Simulation summary

- Na3Tl3CoBr8 (R-3m): r²SCAN+U+rVV10 electric field gradient V_zz at Na 0.33 ×10²¹ V/m², η of the EFG at Na 0.36, modulus of the sodium nuclear quadrupole coupling e²Qq/h 0.835 MHz, highest-frequency Na NQR line 0.426 MHz, electric field gradient V_zz at Tl -8.51 ×10²¹ V/m², η of the EFG at Tl 0.55